Simulation summary

[PBEsol] AlIrTh (space group P31m): density of states within about 0.4 eV of the Fermi level = 0.626 states/eV per atom
[MACE-MPA-0 (machine-learned potential)] Ca3Pd2 (space group P4/mbm): volume = 25.8 Å³ per atom
[r2SCAN] Tl₃SeF (space group P2₁/m), (0 1 0)-oriented surface, film thickness 8.4 Å: electron affinity = 2.55 eV
[PBEsol] MnCuTe₂ (space group P4̄m2): bulk modulus = 56 GPa
[optB88-vdW] ordered BaSe₀.₂₅Te₀.₇₅ (space group Pmmm), Sb substituting for Te (site 2 of 2), 1 of 12 replaced (remark: doubtful: it includes the strain energy of another functional's geometry): substitution energy = 2.53 eV
[PBEsol] Ag2PO4 (space group Fddd), (001) surface, 14.8 Å film: density of states within about 0.2 eV of the Fermi level = 0.483 states/eV per atom
[PET-MAD-S 1.6 (machine-learned potential)] Mo₁₀Ta (space group C2/m): volume = 16.0 Å³ per atom
[WC] Ga₃CuHf₃ (space group C2/m), Ta substituting for Hf (9-fold site), 16.7% Ta-doped: density of states within about 0.4 eV of the Fermi level = 0.556 states/eV per atom